Simulation summary

Compound	Space group	Method	Result
trigonal ordered W0.5Mo0.5Al5	P312	PET-MAD-S 1.6 (machine-learned potential)	elastic stiffness coefficient c44 93.44 GPa; Poisson's ratio (Hill) 0.219
tetragonal LaSiGeTaO8	I-4m2	SevenNet-l3i5 (machine-learned potential)	elastic stiffness coefficient c44 6.68 GPa; largest normal-mode wavenumber at the simulation cell's Brillouin-zone center 850.6 cm⁻¹; alloy formation enthalpy from the I-4m2 parent compounds LaSi2TaO8 and LaGe2TaO8 10.67 meV per atom; Poisson's ratio (Hill) 0.405
CrMoN2	P3m1	SevenNet-0 (machine-learned potential)	elastic stiffness coefficient c44 34.05 GPa; Poisson's ratio (Hill) 0.401
tetragonal Co3Pt2Cu3	P-4m2	MACE-MPA-0 (machine-learned potential)	elastic stiffness coefficient c44 100.3 GPa; Poisson's ratio (Hill) 0.320
rhombohedral ordered AlP0.25As0.5Sb0.25	R3m	SevenNet-0 (machine-learned potential)	elastic stiffness coefficient c44 20.57 GPa; Poisson's ratio (Hill) 0.322; Vickers hardness HV from an empirical formula 3.977 GPa; polycrystalline longitudinal sound velocity 5.339 km/s; speed of sound (shear waves, polycrystal) 2.735 km/s; Debye temperature from elastic wave velocities 315.3 K
rhombohedral InGaAsBi	R3m	PET-OMAD-S (machine-learned potential)	elastic stiffness coefficient c44 16.98 GPa; largest normal-mode wavenumber at the simulation cell's Brillouin-zone center 232.2 cm⁻¹
rhombohedral ordered In0.6Al0.4P0.2As0.8	R3m	SevenNet-0 (machine-learned potential)	elastic stiffness coefficient c44 14.49 GPa; Poisson's ratio (Hill) 0.332; Vickers hardness HV from an empirical formula 2.909 GPa; polycrystalline longitudinal sound velocity 4.082 km/s; speed of sound (shear waves, polycrystal) 2.047 km/s; Debye temperature from elastic wave velocities 229.8 K
rhombohedral ordered In0.5Ga0.5AlO3	R3	SevenNet-0 (machine-learned potential)	elastic stiffness coefficient c44 59.00 GPa; largest normal-mode wavenumber at the simulation cell's Brillouin-zone center 668.0 cm⁻¹; alloy formation enthalpy from the R3 parent compounds GaAlO3 and InAlO3 -0.399 meV per atom
trigonal ZrTiVN3	P3m1	PET-OMat-S (machine-learned potential)	elastic stiffness coefficient c44 165.4 GPa; Poisson's ratio (Hill) 0.279
BaAg2Ga	R-3m	MACE-MPA-0 (machine-learned potential)	elastic stiffness coefficient c44 10.76 GPa; Poisson's ratio (Hill) 0.289; polycrystalline longitudinal sound velocity 2.938 km/s; speed of sound (shear waves, polycrystal) 1.600 km/s; Debye temperature from elastic wave velocities 176.2 K
Pb3S2Se	P-3m1	MACE-MPA-0 (machine-learned potential)	elastic stiffness coefficient c44 34.28 GPa; Poisson's ratio (Hill) 0.287
rhombohedral ordered Zn0.5Cd0.5Sc2O4	R3m	MACE-MPA-0 (machine-learned potential)	elastic stiffness coefficient c44 31.00 GPa; largest normal-mode wavenumber at the simulation cell's Brillouin-zone center 609.1 cm⁻¹; Poisson's ratio (Hill) 0.310; polycrystalline longitudinal sound velocity 6.424 km/s; speed of sound (shear waves, polycrystal) 3.370 km/s; Debye temperature from elastic wave velocities 475.6 K
rhombohedral GeSn2N4	R3m	PET-OMat-S (machine-learned potential)	elastic stiffness coefficient c44 91.54 GPa; largest normal-mode wavenumber at the simulation cell's Brillouin-zone center 754.0 cm⁻¹
trigonal ordered Sn0.5Ge0.5S1.75Se0.25	P3m1	PET-OMAD-S+D3(BJ) (machine-learned potential)	elastic stiffness coefficient c44 15.36 GPa; largest normal-mode wavenumber at the simulation cell's Brillouin-zone center 378.1 cm⁻¹; alloy formation enthalpy from the P3m1 parent compounds Sn4S7Se and Ge4S7Se 34.08 meV per atom
trigonal HfTi2N3	P-3m1	MACE-MPA-0 (machine-learned potential)	elastic stiffness coefficient c44 165.8 GPa; Poisson's ratio (Hill) 0.254; polycrystalline longitudinal sound velocity 7.324 km/s; speed of sound (shear waves, polycrystal) 4.206 km/s; Debye temperature from elastic wave velocities 638.7 K
trigonal Si3Ge2Sn	P3m1	MACE-MPA-0 (machine-learned potential)	elastic stiffness coefficient c44 28.75 GPa